Calculated properties

compound; case; theory; remark; O K-edge XAS onset shift vs. the same atom in the defect-free structure [eV]; O K-edge XAS centroid shift vs. the same atom in the defect-free structure [eV]
InGaZnO4 (amorphous, low density, 5.53 g/cm³); "O atom (neighbours Ga at 1.84 Å (which has 3 O), Zn at 1.94 Å (4 O), Zn at 1.95 Å (4 O), Zn at 2.36 Å (5 O); 3.33 Å from the defect) at an O vacancy (charge 0; the missing O was bonded to 2 Ga and 3 Zn; nearest metals Zn at 1.7 Å, Ga at 1.7 Å, Ga at 2.3 Å, Zn at 2.4 Å and Zn at 2.5 Å)"; r2SCAN with half a core hole; "such values missed their lab check; a learned potential made the glass"; -0.78; 0.24